DFT results

Compound  Symmetry  Theory  Electronic density of states at the Fermi level N(E_F) [per eV per atom]
ZrTaGa  Fmmm  r2SCAN  0.42
Fe3Co4Rh  P4/mmm  r2SCAN  0.72
CaIn3Ga  C2/m, no. 12  r2SCAN  0.38
Ba2Zn3In4Ga  P-4m2, no. 115  r2SCAN  0.34
La5Sn2As  I4/mcm, no. 140  r2SCAN  0.82
SrAg6Au6  Immm  r2SCAN  0.27
SrCu4Ga2  I4/mcm  r2SCAN  0.39
Sc3SeS3  I4132, no. 214  r2SCAN  0.38
RbZr2Se6  Immm, no. 71  r2SCAN+rVV10  0.074
FeAuO  Cm  r2SCAN  0.50
Gd2Pd2Cd  P4/mbm, no. 127  r2SCAN  0.63
Fe3Pd12Cu  P4/mmm, no. 123  r2SCAN  0.70
NiCu  C2/m  r2SCAN  0.60
HfTiMnIn  P4mm, no. 99  r2SCAN  0.55
W2Rh9Zn  P4/mmm, no. 123  r2SCAN  0.67
Y2Pt6B  R-3m  r2SCAN  0.21